First-principles data

non-crystalline InGaZnO₄, Zn atom (neighbours O at 1.90, 1.91, 1.99 and 2.03 Å; nearest metal Zn at 2.86 Å; 4.37 Å from the defect) at an O vacancy holding two H (charge +1; as two H on metals; the missing O was bonded to 3 In and 1 Zn; nearest metals Zn at 1.7 Å, In at 2.3 Å, In at 2.3 Å, In at 2.5 Å and Zn at 3.0 Å)
functional: HSE06 on r2SCAN geometries
remark: a learned potential made the glass; the structure isn't a minimum in HSE06; the isotropic part lacks core polarization; this form is never the stable one in HSE06
A_iso(⁶⁷Zn): 5.2 MHz
⁶⁷Zn hyperfine tensor eigenvalue closest to zero: 4.4 MHz
⁶⁷Zn HFC tensor principal value of intermediate magnitude: 4.6 MHz
largest-magnitude principal value of the ⁶⁷Zn hyperfine tensor: 6.6 MHz

amorphous Ga-Zn oxide (Ga:Zn = 1:1), Zn atom (neighbours O at 1.91, 2.00, 2.05 and 2.16 Å; H at 1.76 Å; nearest metal Zn at 2.88 Å; 1.76 Å from the defect) at interstitial H (charge 0; as H on metal; nearest metals Zn at 1.8 Å, Zn at 1.9 Å, Ga at 2.5 Å, Ga at 3.2 Å and Zn at 3.5 Å)
functional: LAK on r2SCAN geometries
remark: a learned potential made the glass; the structure isn't a minimum in HSE06; the isotropic part lacks core polarization; this form is never the stable one in HSE06
A_iso(⁶⁷Zn): -39.9 MHz
⁶⁷Zn hyperfine tensor eigenvalue closest to zero: -25.4 MHz
⁶⁷Zn HFC tensor principal value of intermediate magnitude: -38.0 MHz
largest-magnitude principal value of the ⁶⁷Zn hyperfine tensor: -56.2 MHz